DFT results

In<sub>4</sub>NAs<sub>3</sub> [Cm, no. 8]; PET-OMAD-S (machine-learned potential); formation energy: 0.0 eV/atom